We ran r2SCAN meta-GGA on the 12 non-hydroxyl O atoms (those within 4 Å of the defect) at interstitial H (charge -1; as a hydroxyl; nearest metals Zn at 2.5 Å, Zn at 2.5 Å, Zn at 2.8 Å, Zn at 2.9 Å and Ga at 3.0 Å) in amorphous gallium-zinc oxide (1:5 Ga:Zn) (remark: not checked against measurements; a learned potential made the glass; metals trap two of the electrons, and in HSE06 such forms are almost never as stable as charge +1; includes a lasting rearrangement of the glass; without the cell's charged background, about 0.2 eV higher per unit of positive charge) and found that its mean O 1s ΔBE (initial state, same atoms, defective minus defect-free) is 0.14 eV.